crystal  symmetry  case  functional  result
MgZrCu  I4mm  -  DFT-r2SCAN  interband ε2 (3 eV) 13; interband ε2 (5 eV) 7.1
C17H11Cl2CuN3  P-1  -  DFT-HSE06  sizes of the largest moments within atomic spheres (Cu) 0.72 μB
Au3Sb2  C2/c  121Sb Mössbauer effect  DFT-r2SCAN  isomer shift against InSb (Sb) -1.59 mm/s; quadrupole coupling (Sb) 3.88 mm/s; field gradient Vzz (Sb) 8.84 ×10²¹ V/m²; field gradient's asymmetry (Sb) 0.98
KCu(CO3)2  R-3  -  DFT-r2SCAN  quadrupole coupling size (O) 7.24 MHz; highest NQR line (O) 1.96 MHz
HfVGaN  P-3m1  -  DFT-r2SCAN  volume 13.8 Å³ per atom
C11H17NO4  Cc  -  r2SCAN+rVV10  field gradient Vzz (N) -8.82 ×10²¹ V/m²; field gradient's asymmetry (N) 0.24; quadrupole coupling size (N) 4.36 MHz; highest NQR line (N) 3.54 MHz
Sr2MgAu4Al3  P-4m2  -  DFT-r2SCAN  interband ε2 (3 eV) 4.7; interband ε2 (5 eV) 5.2
CaFe3O(PO4)3  P21/m  -  r2SCAN+U shifted to the HSE06 gap  refractive index at long wavelengths 1.82; electronic permittivity 3.31; refractive index at 589 nm 1.87; birefringence at long wavelengths 0.037; birefringence at 589 nm 0.047; Abbe number 19